First-principles data

crystal & case & method & remark & log₁₀ of uptake rate on NiSi(010) over SiO2 (lower limit, 150 °C) & log₁₀ of uptake rate on NiSi(010) over SiO2 (lower limit, 250 °C) & upper bound of the log10 uptake-rate ratio of NiSi(010) to SiO2 at 150 °C & upper bound of the log10 uptake-rate ratio of NiSi(010) to SiO2 at 250 °C \\
\hline
bare NiSi(010), in the setting Pnma, whose b is the shortest axis versus amorphous SiO2 with 4.1 OH per nm² & initial uptake of HfCl4 after the inhibitor (dimethylamino)trimethylsilane (100 Pa; a full layer wherever it stays), precursor pressure of 10 Pa & transition-state theory on rev-vdW-DF2//r2SCAN+rVV10 (no better than guessing on published processes) & this method missed its lab check on sticking probabilities; first steps on ideal surfaces, not a film's selectivity; one patch of a glass that a learned potential made; the limits are for a further step that takes 1 s or no time; the slab has a lower form; this approach missed its lab check on selectivity; uptake on NiSi(010) may be too high; uptake on SiO2 may be too high & 13.5 & 8.6 & 16.5 & 14.3 \\